Calculated properties

r2SCAN predicts that rhombohedral Nb5ZrN6 in R32, #155 (at 1.5 GPa) has a density of states within about 0.4 eV of the Fermi energy of 0.278 states/eV per atom.
PBE predicts that CuAl3 in Cmmm has a v_t (polycrystal) of 3.181 km/s and an elastic Debye temperature θ_D of 427.9 K.
PBE+D3(BJ) predicts that monoclinic ordered InGa0.5Al0.5S3 in Cm, #8 (+3% biaxial strain in the (010) plane) has a hole effective mass m_h* harmonically averaged over directions of 0.735 mₑ.
PBEsol gives Ba2CaReS6 in I4/m (-3% uniaxial strain along [001], other dimensions held) a mean NN distance of 2.517 Å, a shortest S–neighbor distance in the first coordination shell of 2.326 Å and a maximum distance from S to its first-shell neighbors of 2.333 Å.
GFN1-xTB (tight binding) gives hexagonal ordered W0.5Mo0.5Se2 in P-6m2, #187 (+1% biaxial strain in the (0001) plane) (remark: doubtful: it relaxed to a cell whose proportions differ from the given one's by over 8%) a hole effective mass m_h* harmonically averaged over directions of 0.631 mₑ, an elastic strain energy of 2.125 meV/atom and a mean in-plane normal stress in the tension-positive convention of 1.750 GPa.
PBE predicts that hexagonal Li6PBi in P-6m2, #187 has a V/N of 18 Å³ per atom.
PBE gives tetragonal Co2SrP2 in I4/mmm, #139 a density of states within about 0.2 eV of the Fermi energy of 0.707 states/eV per atom, a spin polarization ratio near the Fermi energy of 29.90 % and a maximum spin magnetic moment on a single atom of 0.305 Bohr magnetons.
HSE06 predicts that a sheet of PbI2 has an ionization potential (IP) of 7.1 eV.
SevenNet-0 (machine-learned potential) gives Pb4SnSe5 in I4/mmm (+1.6% biaxial strain in the (001) plane) an elastic strain energy of 4.762 meV/atom and a mean in-plane normal stress in the tension-positive convention of 1.530 GPa.
SevenNet-0 (machine-learned potential) gives rhombohedral ZnRuPBi in R3m, #160 a V/N of 22 Å³ per atom.
PET-MAD-S 1.6 (machine-learned potential) gives tetragonal TiSnPb2O6 in P4mm, #99 (+2.4% uniaxial strain along [110]) an elastic strain energy of 4.128 meV/atom and a uniaxial stress (tension positive) of 4.124 GPa.
PBE gives Hg2SSe in P3m1 (remark: doubtful) an elastic tensor component C44 of 11.59 GPa, a ν_H of 0.364, a speed of sound (longitudinal, polycrystalline) of 2.930 km/s, a v_t (polycrystal) of 1.353 km/s and an elastic Debye temperature θ_D of 147.5 K.
PBE predicts that cubic Pt3Ag in Pm-3m, #221 (on the lattice of CuPt3) has a mean NN distance of 2.754 Å and a ⟨d_NN⟩ (Ag site, 12-fold coordination) of 2.754 Å.
PBEsol gives K2NiF4-type Rb2MgF4 in I4/mmm a V/N of 16 Å³ per atom.
PBE+U gives Zn4V2O9 in P-3c1 a net magnetization of 0.0 μ_B/atom.
r2SCAN gives orthorhombic ordered Ge0.5Si0.5O2 in Imm2, #44 (at 5 GPa) (remark: doubtful) a hole effective mass m_h* harmonically averaged over directions of 1.984 mₑ.